Crystal  Functional  Result
Si hopping along O-Si⁴⁺-O at a Si(001)/SiO2 interface, model A (around 18: Si-O-Si 144° and 154°)  r2SCAN (CP2K, on a learned potential's structure)  formation energy relative to the atom in crystalline Si 2.84 eV; migration barrier 1.77 eV
phosphorus diffusion via the O–Si⁴⁺–O path around site 23 (∠Si–O–Si = 140° and 130°) in Si(110)/SiO2 interface model C  HSE06 (VASP, on relaxed structures, arrangements: 3)  formation energy relative to the atom in crystalline Si 3.38 eV; energy change in the hop -0.239 eV
germanium migrating across the O–Si(IV)–O unit around site 27 (123° and 166° Si–O–Si bridges) in SiO2 glass with a single oxygen vacancy and an applied strain of +4.0%  PET-MAD (a learned potential)  formation energy relative to the atom in crystalline Si 0.765 eV; energy change in the hop 0.876 eV